| compound | symmetry | case | functional | calculated largest spacing between adjacent energy levels near the Fermi level [eV] | calculated HOMO-LUMO energy gap ΔEHL [eV] |
|---|---|---|---|---|---|
| strontium calcium gallium oxide SrCaGa4O8 | Imm2, No. 44 | - | HSE06 | 4.752 | 4.752 |
| Cu2GeS2Te2Zn | C2, No. 5 | - | HISS | 1.404 | 1.404 |
| MnN4PZn2 | Fmm2, No. 42 | indium at the zinc position, 1/8 substitution | r2SCANh | 1.483 | 0.000 |
| ordered Ge0.75Si0.25 | Pm, No. 6 | tin at the germanium position (site 3 of 12), 1/24 substitution | DD-PBE0+SOC | 0.439 | 0.439 |